- α-cristobalite SiO2(101) with 4.9 single silanols per nm², band of the O-H stretch of OH bonded to Ge (one mode per cell) at the reacting site after the step Ge-O-H* + HfCl4 → Ge-O-HfCl3* + HCl (earlier: GeCl4 binds at O-H and loses Cl as HCl, then H2O replaces the grafted group's Cl with OH, releasing HCl (three times)), 1.6 nm² cell: r2SCAN+rVV10 (remark: the product may have lower forms) mean length of the bonds involved in the stretch 0.966 Å, bond-projected interatomic force constant in Cartesian coordinates 48.8 eV/Å²
- β-phase Si$_{3}$N$_{4}$ (0001) surface with areal densities of 6.0 NH$_{2}$/nm² and 6.0 NH/nm², band of the antisymmetric Si-N stretch of NH bonded to two Si (2 modes per cell) at the reacting site before the step N-H* + HfBr4 → N-HfBr3* + HBr, slab model with a cell area of 1.5 nm²: PBEsol mean length of the bonds involved in the stretch 1.718 Å
- Si(100)-(2×1) with 0.5 ML OH and 0.5 ML H (one of each on every dimer, OH all on one side of the row), band of the Si-O stretch of O bonded to Hf and Si (mixed with the symmetric Hf-O stretch of O bonded to Hf and Si; the higher in wavenumber of 2 such; one mode per cell) at the reacting site after the step O-H* + O-HfCl3* → (O)2HfCl2* + HCl (earlier: HfCl4 binds at O-H and loses Cl as HCl), slab model with a cell area of 1.2 nm²: r2SCAN+rVV10 (remark: the product may have lower forms) mean length of the bonds involved in the stretch 1.670 Å, bond-projected interatomic force constant in Cartesian coordinates 20.0 eV/Å², participation of the named motion in the band 67 %
- clean, 2×1-reconstructed (001) face of germanium, band of the Ge-B stretch of BH2 bonded to two Ge (the lower in wavenumber of 2 such; one mode per cell) at the reacting site after the step BH3(g) → BH2* + H* (at the two atoms of one dimer (bare Ge and bare Ge)), slab model with a cell area of 2.6 nm²: PBEsol (remark: other bonds also changed, which the equation doesn't show; the product may have lower forms) mean length of the bonds involved in the stretch 2.137 Å
- hydroxylated α-Al$_{2}$O$_{3}$(0001) surface with 15.3 bridging OH groups per nm², band of the O-H stretch of hydrogen-bonded OH bonded to two Al (one mode per cell) at the reacting site after the step O-H* + Ru(EtCp)2 → O-Ru(EtCp)* + EtCpH, slab model with a cell area of 1.4 nm²: rev-vdW-DF2 (remark: the product may have lower forms) mean length of the bonds involved in the stretch 0.973 Å
- bare Mo(110), band of the antisymmetric Mo-O stretch of OH bonded to three Mo (one mode per cell) at the reacting site after the step H2O → OH* + H* (H2O dissociates at a bond to H), 1.1 nm² cell: PBEsol (remark: the product may have lower forms) mean length of the bonds involved in the stretch 2.181 Å
- bare Ru(0001), band of the antisymmetric Ru-C stretch of CH bonded to two C and two Ru (mixed with the antisymmetric Ru-C stretch of CH bonded to two C and Ru; one mode per cell) at the reacting site after the step RuCp2 → C10H9Ru* + H* (RuCp2 dissociates at a C-H bond of a ring), 1.0 nm² cell: r2SCAN+rVV10 (remark: the product may have lower forms) mean length of the bonds involved in the stretch 2.185 Å, bond-projected interatomic force constant in Cartesian coordinates 6.2 eV/Å², participation of the named motion in the band 38 %
- hydroxylated m-HfO$_{2}$(001) with 7.6 bridging OH/nm², band of the antisymmetric Hf-O stretch of O bonded to three Hf (mixed with the bend of OH bonded to three Hf; antisymmetric Hf-O stretch of OH bonded to two Hf; the 2nd highest in wavenumber of 3 such; one mode per cell) at the reacting site after the step O-H* + HfCl4 → O-HfCl3* + HCl, slab model with a cell area of 1.1 nm²: rev-vdW-DF2 (remark: the product may have lower forms) mean length of the bonds involved in the stretch 2.048 Å
- InGaZnO$_{4}$ (amorphous, surface OH: 6.9 nm⁻²), band of the Mo-O stretch of O bonded to Mo (one mode per cell) at the reacting site after the step O-MoO2Cl* + H2O → O-MoO2(OH)* + HCl (earlier: MoO2Cl2 binds at O-H and loses Cl as HCl), slab model with a cell area of 1.2 nm²: PBEsol (remark: one small patch, and a learned potential made the glass; the product may have lower forms) mean length of the bonds involved in the stretch 1.712 Å
- clean (111) surface of iridium, band of the symmetric C-H stretch of CH3 bonded to C (2 modes per cell) at the reacting site after the step ZnEt* → Zn* + Et* (earlier: ZnEt2 dissociates at its bond to Et), slab model with a cell area of 1.0 nm²: r2SCAN+rVV10 (remark: the product may have lower forms) mean length of the bonds involved in the stretch 1.099 Å